Calculated properties

Ti3Ni5 (No. 123), (110) face, 4.3 Å film
functional: DFT (r2SCAN)
vacuum work function: 4.2 eV